Calculated properties

ωB97X-D3(BJ) gives the reactant complex of the gas-phase protolysis PtCl2(CO)2 + CH3SH → Pt(CH3S)Cl(CO)2 + HCl (singlet) a Pt-Cl bond length (bond that breaks during the reaction) of 2.30 Å, a Pt-Cl Mayer bond order (bond broken by the reaction) of 0.77, a H-S bond length (bond that breaks during the reaction) of 1.34 Å, a H-S Mayer bond order (bond broken by the reaction) of 0.96, a r_Pt–S (bond formed during the reaction) of 3.24 Å and a Mayer bond order of the Pt–S bond formed in the reaction of 0.15. HSE06 gives aluminum replacing silicon complexed with scandium replacing silicon (AlSi–ScSi) in 4H-SiC [#186] (4H polytype, charge -1, spin 1/2, on the hexagonal site of Si and the quasi-cubic site of Si, about Cs symmetry, nucleus: C with 2 Si at 1.83 Å, 1 Al at 1.99 Å and 1 Sc at 2.14 Å, with the most spin) an isotropic HFCC for ¹³C of 55.5 MHz, a ¹³C anisotropic hyperfine parameter b (A∥ = a + 2b) of 56.4 MHz, a Voronoi spin population of the atom of 0.604 electrons, an integrated s spin density inside the atomic PAW sphere of 0.018 electrons and a local p-channel spin population (PAW-sphere projection) of 0.320 electrons. HSE06 ΔSCF on r2SCAN+rVV10 geometries gives a surface Ta atom (bonded to 5 O, and to Br of the adsorbate; 1.9 Å below the adsorbate-free surface's top heavy atom) beside reacted HBr (split into Br (on Ta) and H (on O)) on amorphous Ta2O5 with 4.7 OH per nm² (coverage 0.79 per nm²) (remark: its lab check passed, but had no case like this; one small patch, and a learned potential made the glass; the surface is metastable, as it has a lower form; other products may be lower; less sure for a transition metal in a compound) a ΔBE(Ta 4f7/2) vs. the substrate peak of -0.05 eV. rev-vdW-DF2 gives an ordered monolayer of the alkyne C12H5F17 (R-C≡CH → RCC* + ½ H2, R = 1H,1H,2H,2H-perfluorodecyl) on clean Cu(100) (remark: this kind of calculation missed its lab check) a packing density with the lowest energy per molecule among 2.25, 2.63 and 3.16 of 2.63 molecules/nm². transition-state theory on r2SCAN+rVV10 with RPBE's prefactor gives a single titanium adatom on nickel (111) subjected to 1.5% in-plane biaxial compression (remark: not checked against measurements; only a scale, as the barrier is under 3 kT) a per-path rate constant for hopping in the lowest-barrier direction at 250 °C of 3.3e+11 s⁻¹ and a per-path rate constant for hopping in the lowest-barrier direction at 400 °C of 5.3e+11 s⁻¹. RPBE ΔSCF on r2SCAN+rVV10 geometries predicts that a surface W atom (bonded to 2 O and 10 W, and to Cl of the adsorbate; 1.1 Å below the adsorbate-free surface's top heavy atom) beside reacted MoO2Cl2 (split into ClMoO2 (on W) and Cl (on W)) on W(110), with half a layer of O in threefold hollows (2×1) (coverage 0.88 per nm²) (remark: its lab check passed, but had no case like this; other products may be lower) has a W 4f7/2 BE (vs. EF, one-point calibration to experiment) of 31.90 eV and a ΔBE(W 4f7/2) vs. the substrate peak of 0.51 eV. r²SCAN predicts that polar o-Hf0.5Zr0.5O2 with 12.5% of the cations replaced by Eu and 3.12% of the O sites left vacant as compensation (zero external stress, random alloy modelled by one Hf14Zr14Eu4O62 SQS) (remark: not checked against measurements) has an arithmetic mean of the Voigt and Reuss bulk moduli of 197 GPa and a VRH shear modulus of 87 GPa. DLPNO-CCSD(T)/CBS//B3LYP-D4 plus ωB97M-V/SMD solvation predicts that HF-assisted aqueous H2O2 oxidation of Si-H in the Si(SiH3)F2-H model cluster of silicon (stepwise oxidation mechanism, with 3 additional explicit waters, etchant as a preformed complex at 1 M) (remark: this method missed its lab check) has an overall free-energy barrier ΔG‡ (25 °C, largest climb from the reactants or any earlier minimum) of 87.3 kJ mol⁻¹ and a log10(k_Eyring/s⁻¹) per bond at 25 °C with 1 mol/L pre-associated etchant of -2.5. LAK on r2SCAN geometries gives an O atom (bonded to 1 Ga and 3 Zn; 3.13 Å from the defect) at interstitial H (charge -1; as H on metal; nearest metals Zn at 1.6 Å, Zn at 1.7 Å, Zn at 2.9 Å, Zn at 3.1 Å and Ga at 3.2 Å) in amorphous ternary oxide containing gallium and zinc in a mole ratio of 1 to 2 (remark: such values missed their lab check; a learned potential made the glass; usually not the lowest form at this charge) a ¹⁷O quadrupole coupling constant (C_Q) of -2.48 MHz. transition-state theory on RPBE with PBEsol's prefactor gives one Bi adatom at the triangular-microfaceted B step of the Pd(111) surface (remark: the same calculation in r2SCAN+rVV10 missed its lab check on barriers; the slab's magnetism may be an artefact; the prefactor is assumed, and may be tenfold off; only a scale, as the barrier is under 3 kT) an exchange rate per path for step descent at 400 °C of 1.2e+11 s⁻¹. BEEF-vdW + harmonic transition-state theory on rescaled rev-vdW-DF2 geometries and vibrations predicts that outward diffusion of F at the N-terminated ε-TaN(10-11) surface (the most weakly bound atom of an adsorbed layer of 4.8 F atoms/nm² (4 per cell), with the others left on the surface, from its most stable site 2.15 to 4.3 Å deep to that up to 2.15 Å deep) (remark: not checked against measurements; the saddle leads to a state with a displaced host atom) has a decadic logarithm of the 200 °C rate coefficient in s⁻¹ of 1.3, a decadic logarithm of the 300 °C rate coefficient in s⁻¹ of 3.4 and a decadic logarithm of the 400 °C rate coefficient in s⁻¹ of 4.8. HSE06 predicts that mercury replacing hafnium (HgHf) in baddeleyite-type HfO2 (charge -1, spin 1/2, about C1 symmetry, nucleus: O with 3 Hf at 2.13 to 2.20 Å and 1 Hg at 2.36 Å, 2.66 Å from the atom with the most spin) has a ¹⁷O hyperfine coupling (Axx + Ayy + Azz)/3 of -19.5 MHz, an anisotropic ¹⁷O hyperfine coupling constant b (A∥ = a + 2b) of -14.8 MHz, a ¹⁷O CQ of -1.99 MHz, an EFG asymmetry parameter η of 0.28, a Voronoi spin population of the atom of 0.086 electrons and an integrated s spin density inside the atomic PAW sphere of 0.003 electrons. ωB97M-V/SMD//B3LYP-D4 predicts that the cleavage of the Si–Si bond in the Si cluster model SiH(SiH3)2-SiH3 by aqueous OH⁻ (explicit solvation by 4 further H2O, 1 mol dm⁻³ etchant, by an associative mechanism) (remark: this method missed its lab check) has a ΔEel(separated reactants → reactant complex) of -25.6 kJ mol⁻¹, a ΔE‡_el (separated reactants → TS1, Si-O bond formation) of -17.5 kJ mol⁻¹, an electronic energy of intermediate 1 (adduct) referenced to the infinitely separated reactants of -26.2 kJ mol⁻¹, an Eel(TS2, Si–Si breaking) − Eel(separated reactants) of -1.5 kJ mol⁻¹, an electronic energy of the bond-cleaved second intermediate (new substituent at the center) measured from the reactants at infinite separation of -6.3 kJ mol⁻¹ and an electronic energy change from the separated reactants to transition state 3 (hydrogen transfer) of 0.6 kJ mol⁻¹. HSE06 on r2SCAN+rVV10 geometries predicts that wurtzite ZnO alloyed with Li and Y at 4.17% and 4.17% of the cation sites, respectively (zero stress, single Zn44Li2Y2O48 SQS, homogeneous polarization switching via the nonpolar h-BN-like phase) (remark: not checked against measurements) has a polarization reversal barrier of 106.5 meV per formula unit. r2SCAN+rVV10 predicts that a surface In atom (bonded to 3 P, and to N of the adsorbate; 0.3 Å below the adsorbate-free surface's top heavy atom; one of 2 alike) beside the adsorbed product of the step N2H4 → NHNH2* + H* (N2H4 dissociates at a bond to H) on bare InP(110) (coverage 0.68 per nm²) (remark: the product may have lower forms) has a d_min(In–P) of 2.49 Å, an In-P bond length (max) of 2.70 Å and an indium–nitrogen bond distance to the adsorbate of 2.15 Å. HSE06 ΔSCF on r2SCAN+rVV10 geometries predicts that a surface Al atom (bonded to 3 O, and to Cl of the adsorbate; 0.5 Å above the adsorbate-free surface's top heavy atom; one of 2 alike) beside reacted SiCl2 (split into Si (on O) and 2 × Cl (on Al)) on Al2O3(0001) (α phase, clean surface) (coverage 0.73 × 10¹⁴ cm⁻²) (remark: its lab check passed, but had no case like this; its calibration, in a metal, may not carry over; other products may be lower) has an Al 2p3/2 binding energy (referenced to the vacuum level of the adsorbate-free surface, calibrated to one measured line) of 78.28 eV. HSE06-D3(BJ)//r2SCAN+rVV10 with a ωB97M-V cluster correction gives the etch step (*Ge)GeH3 → *GeH + GeH2(g) (GeH2 leaving; once the site has reacted with 2 H2) on H/Ge(111) at a coverage of one H on every top-layer Ge atom (in-plane cell area of 1.25 nm²) (remark: r2SCAN+rVV10 missed its lab check on desorption; may include the relief of strain in an etched pit) a reaction energy for infinitely separated products of 1.78 eV. HSE06 on r2SCAN geometries predicts that a Ga atom (bonded to 4 O; 3.89 Å from the defect) at an O vacancy (charge +2; the missing O was bonded to 2 Ga and 1 Zn; nearest metals Ga at 1.9 Å, Zn at 2.1 Å, Ga at 2.6 Å, Ga at 3.4 Å and Ga at 3.4 Å) in amorphous mixed oxide of indium, gallium and zinc in the atomic proportions 1:4:1 (remark: such values missed their lab check; a learned potential made the glass; includes a lasting rearrangement of the glass) has a ⁷¹Ga QCC (C_Q) of 17.8 MHz. r²SCAN gives hexagonal TiB2(11-20) surface [#191] (AlB2-type, slab thickness 16.6 Å, 1×1 supercell, relaxed, Ti and B outermost on both sides, cut between layers 1.51 Å apart, for the outermost Ti) an atomic displacement along the outward surface normal from the bulk-truncated position of 0.01 Å, an in-plane shift Δr∥ from the bulk lattice site of 0.00 Å, a Bader effective charge Q of 1.49 e and a closest Ti-B contact of 2.366 Å. r²SCAN gives an O vacancy holding one H in amorphous In-La oxide (In:La = 5:1) (defect charge -1, H bridging In and La at 1.75 and 2.46 Å respectively, H to nearest O 2.67 Å) (remark: a learned potential made the glass; this method's wavenumbers just missed their lab check) a highest H vibrational frequency in the harmonic approximation of 1714 1/cm and a q_Bader(H) of -0.45 e. transition-state theory on HSE06//r2SCAN+rVV10 with r2SCAN+rVV10's prefactor gives a lone Fe ad-atom directly on GaN(10-10), with no layer in between (remark: the same calculation in r2SCAN+rVV10 missed its lab check on barriers; the adatom is metastable, as it's lower once it enters or rearranges the surface) a hopping rate per path in the second easiest direction at 25 °C of 1.3e-15 s⁻¹, a hopping rate per path in the second easiest direction at 100 °C of 4.7e-10 s⁻¹, a hopping rate per path in the second easiest direction at 250 °C of 0.0010 s⁻¹ and a hopping rate per path in the second easiest direction at 400 °C of 3.4 s⁻¹. RPBE//rev-vdW-DF2 gives the elementary step RuCl4* + Zn* ⟶ RuCl3* + ZnCl* on Zn-precovered Ru(0001) at 15.7 Zn per nm² (A = 1.02 nm²) (remark: the path's real top is probably higher; the clean surface's value is doubtful; the barrier may be too low, as DFT didn't follow the whole path; only an estimate, as no saddle converged; the top lies below the separated reactants or products) a ΔΔE_TS (covered − clean, each vs. gas phase) of 2.53 eV. transition-state theory on RPBE//r2SCAN+rVV10 gives the etch step (*NH)SiF(CH3)2 + H2O(g) → *NH2 + SiF(CH3)2(OH)(g) (H2O breaking the last Si-N back bond) on α-cristobalite SiO2(101) slab terminated by 4.9 single Si–OH groups per nm² of surface (in-plane cell area of 1.63 nm²) (remark: r2SCAN+rVV10 missed its lab check on barriers) a log₁₀ of the barrier-crossing rate (s⁻¹ per free site) from the gas phase at 25 °C and 1 Torr of -15.0, a log₁₀ of the barrier-crossing rate (s⁻¹ per free site) from the gas phase at 250 °C and 1 Torr of -7.6, a log₁₀ of the barrier-crossing rate (s⁻¹ per free site) from the gas phase at 600 °C and 1 Torr of -3.5 and a log10(k/s⁻¹) for barrier crossing from the adsorbed state at 25 °C of -6.5. HSE06 on r2SCAN geometries gives an O atom (bonded to 2 In, 1 Ga and 1 Zn; 3.27 Å from the defect) at interstitial H (charge -1; as a hydroxyl; nearest metals In at 2.5 Å, In at 2.5 Å, Zn at 2.9 Å, In at 2.9 Å and Zn at 3.0 Å) in amorphous mixed oxide of indium, gallium and zinc in the atomic proportions 2:1:3 (remark: such values missed their lab check; a learned potential made the glass; metals trap two of the electrons, and in HSE06 such forms are almost never as stable as charge +1; includes a lasting rearrangement of the glass) a ¹⁷O quadrupole coupling constant (C_Q) of -2.03 MHz.